Simulation summary

| formula | space group | case | theory | remark | result |
|---|---|---|---|---|---|
| HfPd6Ag | #123 | Mg at the Ag position, substituted fraction x = 1/4 | DFT (PBEsol) | - | density of states within about 0.4 eV of the Fermi energy 0.781 states/eV per atom |
| HfLi4Hg | #12 | - | DFT (r2SCAN) | - | bulk elastic modulus 31 GPa |
| ZrNi5Al4(110) surface | #123 | 8.2 Å thick | hybrid DFT (HSE06) | doubtful: it includes the strain energy of another functional's geometry | surface formation energy 1.7 J m⁻² |
| MnFe3Co2SnSi | #115 | - | hybrid DFT (HSE06) | doubtful: the cell isn't fully relaxed | density of states within about 0.4 eV of the Fermi energy 0.292 states/eV per atom; near-EF spin polarization -24.75 %; maximum spin magnetic moment on a single atom 3.921 μ_B |
| GaIn3N3As | Pm | - | hybrid DFT (HSE06) | - | density of states within about 0.4 eV of the Fermi energy 0.055 states/eV per atom |
| ordered Nb2Te2.5S0.5 | #8 | - | MACE-MPA-0 (machine-learned potential) | - | θD from elastic constants 217.6 K |
| ordered MoSnSe0.5S3.5 | #6 | - | r²SCAN+rVV10 | - | formation energy per atom -0.4 eV atom⁻¹ |
| VCo2NiSi5 | #44 | - | SevenNet-0 (machine-learned potential) | - | formation energy per atom -0.5 eV atom⁻¹ |